Simulation summary

r2SCAN on r2SCAN+rVV10 geometries predicts that a Pca2_1 ZrO2 (111) slab in vacuum (8 cation layers) (c-axis polarization, 4 H2O added to each side of the slab, in-plane cell area 46 Å²) (remark: not checked against measurements; includes the effect of the field from its faces' net charge) has a surface excess energy per unit area relative to the parent crystal and gaseous H2O at 0 K, averaged over both sides of -0.136 J m⁻² and an E_rel w.r.t. monoclinic P21/c bulk and H2O(g) at 0 K of 25.8 meV per cation.
RPBE on rescaled rev-vdW-DF2 geometries gives Ti in place of one W atom 3.1 Å below the Si-terminated tetragonal WSi2(112) surface (remark: the same calculation in rev-vdW-DF2 missed its lab check on pure metals) a formation energy of substitutional Ti on the W site (referenced to the elemental solids) of -0.27 eV and a segregation energy E_seg with respect to the same type of site at a depth of 5.1 Å (negative if this site is favoured) of -0.01 eV.
PBE0-D3(BJ)//ωB97X-D3(BJ) gives the gas-phase dissociative electron attachment e⁻ + TaMe4 → TaMe3 + CH3⁻ (remark: not checked against measurements; a structure keeps a stray imaginary mode; a ground state's spin is unsure) a thermochemical reaction threshold ΔE(0 K) of 3.14 eV.
RPBE//rev-vdW-DF2 gives the adsorbed cyclo[CH(SiH2)CHCHCHCH] species on (011)-oriented, silicon-terminated RhSi (isostructural with MnP, axes chosen so that b < a < c) (remark: the same calculation in rev-vdW-DF2 missed its lab check) a ΔEf (vs. SiH4(g), CH4(g), H2(g)) of 5.61 eV.
harmonic transition-state theory on RPBE//rev-vdW-DF2 predicts that loss of one Br atom from adsorbed SiBrCl3 to the surface, forming SiCl3* and Br*, on Si-terminated Mo3Si(110) (remark: an adsorbed state has a lower form, perhaps behind a barrier; DFT didn't follow the whole path; the reactant is unbound in this method, so this means little) has a log10 of the forward rate constant in s⁻¹ at 200 °C of 7.8, a log10 of the forward rate constant in s⁻¹ at 300 °C of 8.6 and a log10 of the forward rate constant in s⁻¹ at 400 °C of 9.1.
r2SCAN-D4/SMD//B3LYP-D4 gives aq. HO2⁻ oxidation of Si(SiH3)2(OH)-SiH3 (Si-Si bond, Si cluster model) (microsolvated by 6 additional H2O, c(etchant) = 1 mol/L, oxidation in multiple steps) (remark: this method missed its lab check) a Gibbs free energy of association of the separated reactants into the reactant complex at 25 °C of -15.5 kJ mol⁻¹, a first transition-state free energy referenced to the reactants at infinite separation (silicon–oxygen bond formation, 25 °C) of 23.4 kJ mol⁻¹, a Gibbs energy of the addition intermediate at 25 °C measured from the isolated reactants of 4.1 kJ mol⁻¹, a relative Gibbs energy of TS2 at 25 °C (forming Si-O, breaking Si-Si and O-O, transferring H, separated reactants = 0) of -2.6 kJ mol⁻¹ and a G_rel of the product complex (25 °C, reference: infinitely separated reactants) of -514.1 kJ mol⁻¹.
HSE gives the point defect Sb_{N} in beta-Si3N4 (charge -1, spin 1/2, on the N site with 3 Si at a mean 1.74 Å, about Cs symmetry, nucleus: N with 3 Si at 1.73 to 1.77 Å, 3.09 Å from the atom with the most spin) (remark: this charge is never the stable one) a smallest-magnitude principal value of the ¹⁴N hyperfine tensor of 24.0 MHz, a ¹⁴N HFC principal value Aii (second largest in magnitude) of 24.1 MHz, a largest-magnitude principal value of the ¹⁴N hyperfine tensor of 29.4 MHz and a core polarisation term of the ¹⁴N isotropic HFCC of -1.05 MHz.
HSE06 on r2SCAN geometries predicts that an O atom (bonded to 1 In, 1 Ga and 2 Zn; 3.40 Å from the defect) at an O vacancy holding one H (charge +1; as H on metal; the missing O was bonded to 2 In and 2 Zn; nearest metals In at 2.0 Å, Zn at 2.2 Å, Zn at 2.2 Å, In at 2.6 Å and Zn at 3.2 Å) in InGaZnO4 with an amorphous structure (remark: such values missed their lab check; a learned potential made the glass) has a NQCC C_Q for ¹⁷O of -3.18 MHz.
PBEsol ΔSCF on r2SCAN+rVV10 geometries gives an O atom (in F4HMoO; bonded to H and Mo; accepting 2 H bonds from O) of the adsorbed product of the step O-MoF5* + H2O → O-MoF4(OH)* + HF (earlier: MoF6 binds at O-H and loses F as HF) on hydroxylated α-Al2O3(0001) (15.3 bridging OH/nm²) (adsorbed at an areal density of 0.73/nm²) (remark: its lab check passed, but had no case like this; the product may have lower forms; less sure, as electrons probably drifted into a level that the hole pulls down) an EB(O 1s) (adsorbate-free surface E_vac = 0, calibrated to one experimental line) of 536.87 eV and an O 1s CLS relative to the substrate component of 2.53 eV.
r2SCAN ΔSCF on r2SCAN+rVV10 geometries gives a Hf atom (in Cl3Hf; bonded to 3 Cl, and to 2 Si of the surface) of reacted HfCl4 (split into Cl3Hf (on Si) and Cl (on Si)) on bare Si(111), with adatoms and rest atoms (2×2) (adsorbed at an areal density of 0.65/nm²) (remark: not checked against measurements; the real surface's full reconstruction is left out; other products may be lower; less sure, as electrons probably drifted into a level that the hole pulls down; less sure for a transition metal in a compound) a Hf 4f7/2 binding energy shift relative to Hf bonded to 4 Cl in gas-phase HfCl4 of -3.32 eV and a final-state relaxation contribution to the Hf 4f7/2 chemical shift from hafnium bonded to 4 chlorine atoms in the free HfCl4 molecule of -2.34 eV.
rev-vdW-DF2 gives solid Gd(iPr-guan)3 (molecular crystal, space group P-1, 2 formula units per primitive cell) a density ρ of 1.310 g/cm³ and a lowest optical phonon frequency ω_opt(Γ) of 24 cm-1.
r2SCAN molecular dynamics predicts that a primary knock-on oxygen atom in SiO2 (α-quartz type, PKA coordinated by 2 Si, 180-atom supercell, 0 K, recoil direction [-0.78 1 -0.22 -0.16], 89° from the direction to a bonded neighbor, impact parameter 0.8 Å with the O atom 3.5 Å ahead) (remark: this method missed its lab check in oxides) has an Ed (any lasting lattice damage) of 12.5 eV and a TDE for Frenkel pair production (PKA or any other atom) of 12.5 eV.
r²SCAN predicts that the v_{O}-B_{Mg} associate in MgO in Fm-3m (most stable geometry for each charge state) (remark: not checked against measurements) has a charge-state +2 relaxation volume, Fermi level pinned to the valence band edge of 5.9 Å^3 and a relaxation volume ΔV_rel of the +2 charge state, Fermi energy at the conduction band edge of 25.5 Å^3.
r2SCAN+rVV10//rev-vdW-DF2 gives the conversion of adsorbed Ir(CH2CHCH2)2 and adsorbed hydrogen into adsorbed Ir(CH2CHCH2) and adsorbed CH3CHCH2 on Ir(111) (remark: this method puts whole depositions too far uphill) a ΔEr (each adsorbed species calculated separately) of 0.34 eV.
LAK ΔSCF on r2SCAN geometries predicts that an O atom (neighbours Zn at 2.01 Å (which has 5 O), In at 2.17 Å (5 O), In at 2.23 Å (6 O), In at 2.31 Å (6 O); 3.99 Å from the defect) at interstitial H (charge -1; as H on metal; nearest metals In at 2.0 Å, In at 2.0 Å, In at 2.7 Å, In at 3.1 Å and In at 3.2 Å) in a-In-Zn-O (cation ratio In:Zn = 5:1) (remark: not checked against measurements; a learned potential made the glass; usually not the lowest form at this charge; includes a lasting rearrangement of the glass; without the cell's charged background, about 0.2 eV higher per unit of positive charge) has an O 1s core-level shift (CLS) from the mean O binding energy in the pristine film of -0.50 eV.
ωB97X-D3(BJ) predicts that gaseous Si(CH3)3(OSi(OH)(OSiH3)2) has an electric dipole moment of 0.91 D.
optB88-vdW//rev-vdW-DF2 gives BHBr2 adsorbed on W(110) (remark: the same calculation in rev-vdW-DF2 missed its lab check on binding energies; some starts fell apart, so it may be short-lived) a harmonic free energy of adsorption at 10 Pa and 200 °C of -1.39 eV, a harmonic free energy of adsorption at 10 Pa and 300 °C of -1.12 eV and a harmonic free energy of adsorption at 10 Pa and 400 °C of -0.86 eV.
PBE0-D3(BJ)//ωB97X-D3(BJ) predicts that the gas-phase dissociative electron attachment e⁻ + Mo(CNMe) → Mo⁻ + CNMe (CNMe: methyl isocyanide) (remark: not checked against measurements; a ground state's spin is unsure) has a thermochemical reaction threshold ΔE(0 K) of 0.45 eV.
LAK on r2SCAN geometries gives an In atom (neighbours O at 2.06, 2.07, 2.15, 2.21 and 2.38 Å; nearest metal In at 3.19 Å; 2.61 Å from the defect) at an O vacancy (charge +2; the missing O was bonded to 3 In and 1 Ga; nearest metals Ga at 2.1 Å, In at 2.2 Å, In at 2.6 Å, In at 2.6 Å and Ga at 3.3 Å) in amorphous In-Ga oxide (In:Ga = 2:1) (remark: such values missed their lab check, which had only other elements; a learned potential made the glass) a ¹¹⁵In NMR quadrupolar coupling parameter C_Q of 361 MHz and a quadrupolar asymmetry parameter ηQ of 0.31.
LC-ωPBE-D3(BJ)/SMD//B3LYP-D4 gives the aqueous cleavage of the Sb-O bond of Sb(OH)2-OSb(OH)2 (a cluster model of the native oxide of a III-V compound of Sb) by HF (with 3 extra explicit water molecules and 1 M etchant, via an associative route) (remark: this method missed its lab check) a maximum Gibbs energy rise from the reactants or any on- or off-path minimum to a later transition state at 25 °C of 40.6 kJ mol⁻¹ and a decadic logarithm of the Eyring–Polanyi rate per bond in s⁻¹ at 25 °C with etchant at 1 mol dm⁻³ of 5.7.
ωB97M-V//r2SCAN+rVV10 gives a neutral C atom on Si's site in H-covered Si(001)-2×1 (2.36 nm² cell) (remark: r2SCAN+rVV10 missed its lab check) a segregation energy to the 6th atomic layer from the 9th (negative = energetically favored) of -0.04 eV.
transition-state theory on HSE06-D3(BJ) on r2SCAN+rVV10 geometries predicts that one HF molecule on free-standing graphene with a six-atom hole (one ring) whose 6 rim atoms each carry one H (remark: not checked against measurements; rough, by a factor of ten or more; no tunnelling) has a log10 of the permeation rate per pore in s⁻¹ from the gas at 1 bar and 25 °C of -9.4 and a log10 of the permeation rate per pore in s⁻¹ from the gas at 1 bar and 400 °C of -1.1.
HSE06 ΔSCF predicts that a Ga atom (bonded to 5 O at 1.79 to 2.21 Å; 1.0 Å into the amorphous InGaZn4O7 from the interface) in a stack of amorphous InGaZn4O7 capped with amorphous Al2O3 (remark: atoms' shifts narrowly missed their lab check; one small model of the interface) has a Ga 2p XPS peak shift towards higher binding energy from the average position inside the amorphous InGaZn4O7 of -0.20 eV.
HSE gives an As dangling bond (backed by one Al, one Ga and one In) with added H near the interface of Al2O3 on As-terminated In0.5Ga0.5As(001) (depth 0.8 Å in In0.5Ga0.5As from interface 2, between its lower As-terminated (001) face and Al2O3) (remark: one site in one model; the defect moves or rebonds away from this site; a lower structure may be missing; not checked against measurements) a H BE w.r.t. isolated atom (Fermi level at In0.5Ga0.5As VB maximum, positive = bound) of 2.06 eV and an Eb vs. free H atom (EF = Ev + Eg/2 in In0.5Ga0.5As, > 0 if bound) of 2.32 eV.
r2SCAN + Boltzmann transport with electron-phonon scattering predicts that Ir3Si in I4/mcm (remark: this method missed its lab check) has an electrical resistivity due to phonon scattering at 295 K, current along a of 84.2 μΩ·cm, a c-axis phonon-limited resistivity at 295 K of 62.8 μΩ·cm, an electron-phonon resistivity ρe-ph at 295 K (inverse of the orientationally averaged conductivity) of 75.6 μΩ·cm and an electron mean free path at 295 K, ρλ/ρph of 2.48 nm.
HSE06 (partly with r2SCAN force constants) + T-matrix and Boltzmann transport gives La on Al's site in wurtzite AlN in P63mc (neutral, 1e20 defects/cm³, averaged over directions) (remark: the same calculation in r2SCAN missed its lab check; from a small supercell, whose images affect the defect strongly) a lattice thermal conductivity at room temperature with defect scattering from the mass difference only of 132 W m⁻¹ K⁻¹ and a lattice thermal conductivity at room temperature with defect scattering from force-constant changes only of 140 W m⁻¹ K⁻¹.
rev-vdW-DF2 gives *MoOBr4 → *MoOBr3 + *Br on t-MoSi2(112) (tetragonal phase, Si-terminated) (remark: this method puts whole depositions too far uphill; the surface itself rearranges) a ΔEr (each adsorbed species calculated separately) of -1.45 eV.
RPBE on rescaled PBEsol geometries predicts that atomic selenium adsorbed on the (111) surface of Cu in Fm-3m (close-packed A step (square microfacet), unreconstructed vicinal (557) surface, terrace width 12.4 Å, one Se per 7.6 Å of step length) (remark: not checked against measurements) has an E_terrace − E_step (total energies at the most stable site of each kind, positive if the step is preferred) of 0.37 eV, a change in step energy per unit length on moving Se from the terrace to the step of -47 meV/Å, a base-10 logarithm of the occupation of the most favourable step site relative to the most favourable terrace site (dilute Boltzmann approximation, 25 °C) of 6.2, a base-10 logarithm of the occupation of the most favourable step site relative to the most favourable terrace site (dilute Boltzmann approximation, 200 °C) of 3.9 and a base-10 logarithm of the occupation of the most favourable step site relative to the most favourable terrace site (dilute Boltzmann approximation, 400 °C) of 2.8.
ωB97X-D3(BJ) gives gaseous TaOCl3 (name: trichlorooxotantalum) an internuclear separation R(Ta–O) of 1.696 Å, a center-to-ligand Ta-Cl separation of 2.280 Å, a Cl-Ta-Cl bond angle of 111 degrees and an angle between the Ta–Cl and Ta–O bonds of 108 degrees.
DFT-LDA predicts that indium-doped wurtzite GaN (33.3% of cation sites) (film orientation (0001), +2% biaxial strain, Ga32In16N48 simulation cell, one quasi-random structure) (remark: not checked against measurements) has a stiffened longitudinal acoustic velocity along c of 6.91 km s⁻¹.
PBE0-D3(BJ)/SMD//B3LYP-D4 predicts that the aqueous cleavage of the Sn-O bond of Sn(OH)3-OSi(OH)3 (a cluster model of a silicate of Sn) by water (+3 explicit H2O, pure H2O, hydrolysis) (remark: this method missed its lab check; rough, as its top isn't a saddle; the metal has fewer neighbors than in many solids, so may react far more easily than its film; the metal may hold too few waters; ωB97M-V's barriers on metals are below measured ones; forms with a further bridge, which can be much lower, were left out) has a maximum Gibbs energy rise from the reactants or any minimum to a later transition state at 25 °C of 37.6 kJ mol⁻¹ and a log10 of the pseudo-first-order Eyring rate constant per bond in s⁻¹ at 25 °C in pure water of 6.2.
RPBE predicts that Pt on Al's site in B2 RuAl in Pm-3m (remark: not checked against measurements) has a diagonal component of the isotropic elastic dipole tensor, P11 = P22 = P33 (positive for lattice expansion) of 4.2 eV.